* bare anatase TiO2(101), ordered monolayer of the sulfonic acid C12H26O3S (R-SO3H → RSO3* + H*, R = dodecyl, H* on a surface anion), 3.45 molecules per nm², 2 per cell: rev-vdW-DF2 tail gauche bond count 0 per cell, average number of bonds between adsorbate and surface, N$_{b}$ 1.5 per molecule, mean O_ads–Ti_surf bond length 2.06 Å
* bare (110)-oriented molybdenum surface, ordered monolayer of the phosphonic acid C6H6F9O3P (R-PO(OH)2 → RPO3H* + ½ H2, R = 1H,1H,2H,2H-perfluorohexyl), molecular coverage 2.86 nm⁻², 1 per periodic cell: rev-vdW-DF2 tail gauche bond count 0 per cell, average number of bonds between adsorbate and surface, N$_{b}$ 4 per molecule, mean O_ads–Mo_surf bond length 2.30 Å
* bare (111)-oriented copper surface, ordered monolayer of the thiol C11H24S (R-SH → RS* + ½ H2, R = undecyl), molecular coverage 3.64 nm⁻², 1 per periodic cell: rev-vdW-DF2 (remark: without the metal adatoms that real thiolates bind) tail gauche bond count 0 per cell, average number of bonds between adsorbate and surface, N$_{b}$ 2 per molecule, mean S_ads–Cu_surf bond length 2.28 Å
* bare Cu2O(111), ordered monolayer of the alcohol C12H26O (R-OH → RO* + H*, R = dodecyl, H* on a surface anion), 3.23 molecules per nm², 1 per cell: rev-vdW-DF2 (remark: a non-stoichiometric surface may be more stable; protons moved, so the layer isn't quite the equation's product; includes a rearrangement of the surface) tail gauche bond count 0 per cell, average number of bonds between adsorbate and surface, N$_{b}$ 1 per molecule, distance from the adsorbed molecule's O to the surface Cu it is bonded to 1.95 Å
* Al$_{2}$O$_{3}$(0001) (α phase, clean surface), ordered monolayer of the alcohol C4H10O (R-OH → RO* + H*, R = butyl, H* on a surface anion), molecular coverage 5.11 nm⁻², 1 per periodic cell: rev-vdW-DF2 tail gauche bond count 0 per cell, average number of bonds between adsorbate and surface, N$_{b}$ 1 per molecule, distance from the adsorbed molecule's O to the surface Al it is bonded to 1.72 Å
* adsorbate-free monoclinic HfO$_{2}$($\bar{1}$11) surface, ordered monolayer of the phosphonic acid C8H19O3P (R-PO(OH)2 → RPO3H* + H*, R = octyl, H* on a surface anion), molecular coverage 2.29 nm⁻², 1 per periodic cell: rev-vdW-DF2 (remark: protons moved, so the layer isn't quite the equation's product) tail gauche bond count 0 per cell, average number of bonds between adsorbate and surface, N$_{b}$ 3 per molecule, mean O_ads–Hf_surf bond length 2.16 Å
* bare W(110), ordered monolayer of the phosphonic acid C11H25O3P (R-PO(OH)2 → RPO3H* + ½ H2, R = undecyl), 4.72 molecules per nm², 1 per cell: rev-vdW-DF2 tail gauche bond count 0 per cell, average number of bonds between adsorbate and surface, N$_{b}$ 3 per molecule, mean O_ads–W_surf bond length 2.26 Å
* adsorbate-free monoclinic WO$_{3}$(001) surface, ordered monolayer of the thiol C11H24OS (R-SH → RS* + H*, R = 11-hydroxyundecyl, H* on a surface anion), molecular coverage 3.69 nm⁻², 2 per periodic cell: rev-vdW-DF2 (remark: protons moved, so the layer isn't quite the equation's product) tail gauche bond count 0 per cell, average number of bonds between adsorbate and surface, N$_{b}$ 1 per molecule, mean S_ads–W_surf bond length 2.88 Å